With r²SCAN+rVV10, we obtain for a surface Zn atom (bonded to 2 O and F, and to F of the adsorbate; 2.7 Å below the adsorbate-free surface's top heavy atom) beside reacted WF6 (split into F5W (on O and Zn) and F (on Zn)) on fluorinated hexagonal (wurtzite) ZnO(10-10) with a surface F density of 11.9 nm⁻² (0.75 nm⁻² coverage) (remark: the surface is metastable, as it has a lower form; other products may be lower) a shortest Zn–O bond of 1.91 Å, a Zn-O bond length (max) of 1.94 Å, an internuclear distance of the zinc-fluorine bond of 1.95 Å and a Zn–F(ads) bond length of 1.97 Å.